Calculated properties

| compound | symmetry | case | method | remark | result |
|---|---|---|---|---|---|
| Zn2SnTe4 | I-4 | - | r2SCAN+D3(BJ) | - | cell volume per atom 31.5 Å3/atom |
| Ga₄Al₂As₃P₃ | P3m1, no. 156 | - | r2SCAN meta-GGA | - | cell volume per atom 21.5 Å3/atom |
| SrGa₂Se₄ (strontium selenogallate) | I422, no. 97 | - | DFT (PBEsol) | - | K_0 34 GPa |
| LuSBr | Pmmn | on the lattice of TbSBr | rVV10 | - | theoretical smallest valence-to-conduction band gap at the same k-point 2.802 eV |
| Mg₃TiRh₄ | R3̄m, no. 166 | - | DFT (PBEsol) | - | electron-phonon resistivity at 300 K 6.9 uOhm cm |
| TiWGe | P6̄2m, no. 189 | - | PET-OMAD-S (machine-learned potential) | - | elastic stiffness coefficient c44 84.09 GPa; VRH Poisson's ratio 0.329; v_L (polycrystal) 5.147 km s⁻¹; polycrystalline shear wave velocity 2.600 km s⁻¹; Debye temperature from elastic wave velocities 348.8 K |
| BaSrLa₂Se₆ | Cm, no. 8 | - | optB88-vdW | doubtful: it includes the strain energy of another functional's geometry | E_f -1.87 eV/atom |
| BaSrAg₂P₂ | P3̄m1, no. 164 | biaxial ε_∥ = -2.4%, (0001) plane | HSE06 hybrid DFT | - | theoretical smallest valence-to-conduction band gap at the same k-point 1.064 eV; E_strain 14.23 meV atom⁻¹; average in-plane stress (tensile positive) -4.094 GPa |